Computed values

According to r²SCAN, of the electrons alone, at long wavelengths, tetragonal RbLuF4 (P4/mbm) has a refractive index n of 1.427 and an optical birefringence of 0.003. At the r²SCAN, of the electrons alone, at long wavelengths level, cubic NaSrCoH6 (F-43m) shows a refractive index n of 1.870 and an optical birefringence of 0.000. At the r²SCAN, of the electrons alone, at long wavelengths level, monoclinic Ba(SCN)2 (C2/c) shows a refractive index n of 1.772 and an optical birefringence of 0.292. According to PBEsol, of the electrons alone, at long wavelengths, cubic Bi2CdS4 (Fd-3m) has a refractive index n of 3.193 and an optical birefringence of 0.000. At the r²SCAN, of the electrons alone, at long wavelengths level, monoclinic YInP2Se6 (P21) shows a refractive index n of 2.802 and an optical birefringence of 0.072. According to r²SCAN, of the electrons alone, rhombohedral NaNO3 (R32) has a refractive index n of 1.478 and an optical birefringence of 0.214. In experiments on NaNO3 (nitratine, R-3c), the refractive index is 1.5 (at 589 nm, mean refractive index). In experiments on NaNO3 (soda-niter, R-3c), the size of the birefringence is 0.251 (single crystal, at 589 nm). According to r²SCAN, of the electrons alone, rhombohedral AgTaO3 (R-3c) has a refractive index n of 2.432 and an optical birefringence of 0.007. At the r²SCAN, of the electrons alone, at long wavelengths level, tetragonal Na4HfMo4O16 (I41/a) shows a refractive index n of 1.808 and an optical birefringence of 0.013. According to r²SCAN, of the electrons alone, at long wavelengths, trigonal KScCr2O8 (P-3) has a refractive index n of 1.840 and an optical birefringence of 0.133. At the r²SCAN, of the electrons alone, at long wavelengths level, tetragonal V2O5 (P-4m2) shows a refractive index n of 2.423 and an optical birefringence of 0.399. As measured, V2O5 (Pmmn) has a refractive index of 2.42. According to r²SCAN, of the electrons alone, at long wavelengths, MgF2 (C2/m) has a refractive index n of 1.339 and an optical birefringence of 0.025. Experiment gives MgF2 (P42/mnm) a refractive index of 1.34 (polycrystal, at 5000 nm, pressed) and a size of the birefringence of 0.012 (single crystal, at 589.3 nm). At the r²SCAN, of the electrons alone, at long wavelengths level, tetragonal B2SO6 (I-42d) shows a refractive index n of 1.643 and an optical birefringence of 0.019. According to r²SCAN, of the electrons alone, at long wavelengths, Ca2SnGeTe4 (Cm) has a refractive index n of 3.750 and an optical birefringence of 0.634. At the r²SCAN, of the electrons alone, at long wavelengths level, famatinite-type In0.25Ga0.75P (I-42m) shows a refractive index n of 3.087 and an optical birefringence of 0.006. According to r²SCAN, of the electrons alone, monoclinic KAg3Se2 (C2/m) has a refractive index n of 2.840. According to r²SCAN, of the electrons alone, at long wavelengths, KNbTeO6 (Pnma) has a refractive index n of 1.982 and an optical birefringence of 0.183.